HSEsol predicts that CuCd8In15Br32 (space group Cm) has a calculated band gap with spin-orbit coupling of 2.42 eV, a density of 4.83 g/cm³ and an energy above competing phases of 26 meV/atom. r²SCAN predicts that Nb5ZnSb2 (space group I4/mcm, #140) has a density of 8.83 g/cm³, an energy above competing phases of 48 meV/atom, a cohesive energy of 5.13 eV/atom and a states at Fermi level of 0.62 per eV per atom. r2SCAN+rVV10 predicts that the Sc3BO6(021) surface (space group Pnma, #62) has an ionization potential of 7.10 eV. r²SCAN gives MgHg2 (space group I4/mmm, #139) a net magnetic moment of 0.00 μB per atom. DD-RSH-CAM with spin-orbit coupling predicts that BaGa2As2 (space group P2_1/c, #14) has a calculated excess of the least direct gap over the band gap by DD-RSH-CAM of 0.15 eV. r²SCAN predicts that Mg6Pt5Zn (space group P2/m, #10) has a formation energy of -0.79 eV per atom. r²SCAN predicts that the VSiO3(110) surface (space group C2/c, #15) has an adsorption energy of whole H2 in r2SCAN of -0.47 eV. HSE06 gives GeNb2O6 (space group C2/c, #15) a highest vibration at Γ, without the longitudinal shift, in HSE06 of 933 cm⁻¹. r²SCAN predicts that Ti2Ni3Cu3 (space group Pmm2, #25) has a net magnetic moment of 0.00 μB per atom. r²SCAN predicts that the V_Se (q = 0) defect in TlAsSe2 (space group P2_1/c, #14) (μ_Se at the Se-rich limit) has a formation energy of 0.79 eV. r²SCAN predicts that ErPaO4 (space group P4/mmm, #123) has a density of 10.14 g/cm³ and an energy above competing phases of -154 meV/atom. the study of adsorption in HSE06 (starting from r2SCAN's structures) predicts that the Sc2HfN3(10-12) surface (space group P-3m1, #164) has an adsorption energy of H by HSE06 of -0.33 eV, an adsorption energy of S by HSE06 of -1.24 eV and an adsorption energy of H less that of S by HSE06 of 0.91 eV. DD-r2SCANH predicts that neodymium gallium oxide (space group Pnma, #62) (remark: 4f levels left out) has an excess of the least direct gap over the band gap by DD-r2SCANH of 0.07 eV. r²SCAN gives rock salt baria (space group Fm-3m, #225) (non-spin-polarized) a density of 5.98 g/cm³ and a cohesive energy of 5.20 eV/atom. In the lab, BaO (Fm-3m) shows a cohesive energy of 983 kJ/mol (298.15 K, enthalpy of atomisation at 298 K). In the lab, BaO (halite, Fm-3m) shows a density of 6.09 g/cm³ (calculated from molar volume). r2SCAN+rVV10 predicts that ScZn2Ge (space group P4/mmm) has a density of 6.39 g/cm³, an energy above competing phases of 34 meV/atom, a cohesive energy of 3.36 eV/atom and a states at Fermi level of 0.26 per eV per atom. a fit to the RPA's screening (on r2SCAN's bands) predicts that orthorhombic barium metagermanate has an inverse range of the screening of 1.34 Å⁻¹. RPBE gives the Ru5CuAl6(101) surface (space group Immm, #71) a surface energy of 2.16 J/m². r²SCAN predicts that Sr2Sc2O5 (space group Pbam, #55) has an electrons' distance to the next band at their edge of 0.63 eV, a holes' least distance to the next band, among the states near their edge of 0.00 eV, a hole mass in the lightest direction of 1.56 mₑ, a hole mass in the heaviest direction of 13.24 mₑ, a distance from the holes' edge to the other spin's of 0.00 eV and a holes' distance to the next band at their edge of 0.04 eV. PBEsol gives TiPd2 (space group I4/mmm) a formation energy of -0.64 eV per atom. r²SCAN gives a neutral Te vacancy in LiBiGe3Te5 (space group R3m) (Te-rich) a formation energy of 1.58 eV. r²SCAN gives Co14Pt (space group P4_2/mnm, #136) a volume of 11.3 Å³ per atom. r2SCAN+rVV10 predicts that Sm5In2Te2 (space group Cmce) has a density of 7.68 g/cm³ and a states at Fermi level of 0.54 per eV per atom. r²SCAN predicts that the Mo15S19(10-10) surface (space group P6_3/m, #176) has an adsorption energy of H by r2SCAN of -0.06 eV, an adsorption energy of S by r2SCAN of -0.11 eV and an adsorption energy of H less that of S by r2SCAN of 0.06 eV. r2SCAN+rVV10 gives In2AlAs3 (space group I-4m2, #119) a volume of 26.2 Å³ per atom. r2SCAN+D4 gives SbSe (space group P-3m1) a shear modulus of 20 GPa and a Young's modulus of 49 GPa. r2SCAN+rVV10 gives the La3Ni4Al7(100) surface (space group C2/m, #12) (non-spin-polarized) a surface energy of 1.40 J/m². r²SCAN gives LaPd2Ga (space group Pnma) a density of 8.81 g/cm³, an energy above competing phases of -23 meV/atom, a cohesive energy of 4.64 eV/atom and a states at Fermi level of 0.46 per eV per atom. r²SCAN predicts that the SmNbN2(112) surface (space group Pnma, #62) has a work function of 3.48 eV. r2SCAN+D4 predicts that BiZr4Te3 (space group P-6m2, #187) has a formation energy of -0.88 eV per atom. RPBE gives the (100) surface of Zr5O2 (space group C2/c) an adsorption energy of H by RPBE of -0.93 eV. r²SCAN gives InAl8 (space group I4/mmm, #139) a density of 3.59 g/cm³, an energy above competing phases of 87 meV/atom, a cohesive energy of 3.37 eV/atom and a states at Fermi level of 0.41 per eV per atom. r²SCAN gives ZrMo3B2C2 (space group Amm2, #38) a formation energy of -0.49 eV per atom.